First-principles data

* FeSnPb [Ima2], spins alternating (001) planes: PBEsol volume per atom 19.5 Å3/atom
* FeSi5 [I4/mcm, No. 140]: MS-PBEl volume per atom 12.9 Å3/atom
* C3Ge2 [Imma, No. 74]: GFN1-xTB (tight binding) volume per atom 12.9 Å3/atom
* Al5IrMo4 [P4/mmm, No. 123]: HSEsol volume per atom 14.6 Å3/atom
* Rb2TeO2F4 [I4/m], -0.75% uniaxial strain along [100]: SevenNet-0 (machine-learned potential) volume per atom 20.9 Å3/atom
* MgLi3 [Pm-3m]: PET-OMat-S (machine-learned potential) volume per atom 20.1 Å3/atom
* Mo2Ru3 [P3m1], at 8 GPa: r2SCAN volume per atom 14.1 Å3/atom
* Ga2GeIr4SiSr4 [I4mm, No. 107]: PET-OMAD-S (machine-learned potential) volume per atom 22.6 Å3/atom